r2SCAN gives the scheelite-type calcium molybdate(112) surface a surface energy per unit area of 0.63 J/m². r2SCAN+rVV10 predicts that the chalcopyrite BeGeAs2(110) surface has an electron affinity at the semilocal level of 4.38 eV and a semi-local DFT ionization potential (IP) of 5.20 eV. r2SCAN gives O6 Sc1 Y3 (R-3, rhombohedral) a computed energy gap of 5.20 eV. r2SCAN predicts that the Al1 Be3 Nb2(10-13) surface (P63/mmc, hexagonal) has a surface energy per unit area of 2.59 J/m². DD-RSH-CAM with spin-orbit coupling gives ordered Mg0.75Hg0.25Te (I-42m, tetragonal) a computed excess of the smallest direct bandgap over the fundamental bandgap at the DD-RSH-CAM level of 0.00 eV. r2SCAN predicts that ZnBe3Si4N8 (P1) (no spin) has an average volume per atom of 8.8 Å^3/atom. PBEsol predicts that N1 Sb2 Zr6 (C2/m, monoclinic) has an average volume per atom of 19.8 Å^3/atom. r2SCAN predicts that ordered V5Ge1.5Si1.5 (Fmm2, orthorhombic) has a maximum local moment m_max of 0.74 μB, a volume magnetization μ0M of 0.00 T, an abs((N_↑ − N_↓)/(N_↑ + N_↓)) at EF of 0.00 % and an energy of the lowest non-ferromagnetic order relative to the ferromagnetic state of -4 meV per magnetic atom. r2SCAN+rVV10 predicts that Bi1 La3 Te2 (Cmmm, orthorhombic) has an average volume per atom of 34.6 Å^3/atom. r2SCAN+rVV10 gives Mn2 O5 Sr2 (Pbam, orthorhombic) a compression modulus of 127 GPa. r2SCAN predicts that N2 Na1 Ta1 (R-3m, rhombohedral) has a ρ of 8.10 g/cc, a decomposition energy ΔEd (compound minus competing phases) of -166 meV atom⁻¹ and an atomisation energy per atom of 5.77 eV per atom. r2SCAN+rVV10 gives In1 La9 Te14 (P1, triclinic) a compression modulus of 43 GPa. r2SCAN+rVV10 gives the Br1 Cl4 Nb1(-111) surface (P-1, triclinic) a surface energy per unit area of 0.14 J/m². a learned potential (on structures that it relaxed and DFT didn't) gives perovskite calcium manganite (Pnma, orthorhombic) (ion: H, by: interstitial, directions: 1) a lowest barrier to long-range interstitial H migration from a machine-learned interatomic potential of 0.528 eV. r2SCAN+rVV10 predicts that the (31-1) surface of Zr5N2 (C2/c) has an E_vac − EF of 3.06 eV. r2SCAN+rVV10 predicts that the Ag2 Bi1 Y5(102) surface (I4/mcm, tetragonal) has an E_vac − EF of 3.26 eV. r2SCAN predicts that Ir1 Li4 O4 (I4/m, tetragonal) has a magnetic moment of 0.00 μB per atom. r2SCAN gives B1 Ge1 Ni4 (P21/m, monoclinic) an average volume per atom of 10.3 Å^3/atom. r2SCAN+rVV10 gives the (001) surface of Cd2Si2SbP3 (C2) an E_vac − E_VBM of 4.74 eV. r2SCAN gives the Ge4 Ni6 Y1(01-12) surface (R-3m, rhombohedral) an E_vac − EF of 3.73 eV. r2SCAN+rVV10 predicts that Eu3 Tl2 (C2/c, monoclinic) has an average volume per atom of 32.2 Å^3/atom. the study of adsorption in HSE06 (starting from r2SCAN's structures) predicts that the La2 Mo1 N3(001) surface (Immm, orthorhombic) has a ΔE_Cl* (HSE06) of -2.20 eV. r2SCAN gives a (001) slab of Ba2TiO4 (barium orthotitanate) (I4/mmm, tetragonal) a surface energy per unit area of 0.43 J/m². r2SCAN+rVV10 gives N3 Sr1 W1 (P1, triclinic) a ρ of 7.34 g/cc, a decomposition energy ΔEd (compound minus competing phases) of 56 meV atom⁻¹ and an atomisation energy per atom of 5.81 eV per atom.